According to transition-state theory on ωB97M-V//r²SCAN+rVV10, the reaction O-H* + Ru(EtCp)(dmpd) → O-Ru(EtCp)* + Hdmpd (Ru(EtCp)(dmpd) = (2,4-dimethylpentadienyl)(ethylcyclopentadienyl)ruthenium) at a full inhibitor layer of butylphosphonic acid (bound by BuPO3H2 + OH* → PC4H10O3* + H2O; 0.7 per nm²) on methylated a-SiO₂ (SiOCH model) with 2.8 Si-CH₃ and 1.4 OH per nm² (at a gas pressure of 10 Pa, in a 1.45 nm² simulation cell) (remark: not checked against measurements; from a constrained structure, not a true saddle; one patch of a glass that a learned potential made; the slab may have a lower form; the top may be a constrained point on the way into the layer; with estimated vibrations) has a log10 of the surface reaction rate constant relative to the adsorbed state, k in s⁻¹, T = 250 °C of -7.6. According to transition-state theory on rev-vdW-DF2//r²SCAN+rVV10, the reaction RuO4 → RuO4* (in which the surface's Si-N bond parts) at a full inhibitor layer of butanoic acid (bound by nPrCOOH + NH2* → C4H7O2* + NH3; 4.3 per nm²) on a-Si₃N₄ with 4.3 NH₂/nm² and 4.3 NH/nm² (at a gas pressure of 10 Pa, in a 1.16 nm² simulation cell) (remark: not checked against measurements; from a constrained structure, not a true saddle; its edge-sharing tetrahedra may be unusually reactive; its electronic state is in doubt; one patch of a glass that a learned potential made; the slab has a lower form; with estimated vibrations) has a log10 of the surface reaction rate constant relative to the adsorbed state, k in s⁻¹, T = 250 °C of -38.1. At the transition-state theory on optB88-vdW//r²SCAN+rVV10 level, the reaction [C2H3O2]* + Hf(MeCp)2Me2 → Me* + [C2H3O2]Hf(MeCp)2Me* (Hf(MeCp)2Me2 = dimethylbis(methylcyclopentadienyl)hafnium) at a full inhibitor layer of acetic acid (bound by AcOH + OH* → C2H3O2* + H2O; 6.7 per nm²), less one molecule per cell, on amorphous HfO₂ surface with an OH density of 6.7 nm⁻² (at a gas pressure of 10 Pa, in a 1.19 nm² simulation cell) (remark: not checked against measurements; one patch of a glass that a learned potential made; with estimated vibrations) shows a log10 of the surface reaction rate constant relative to the adsorbed state, k in s⁻¹, T = 250 °C of -3.5.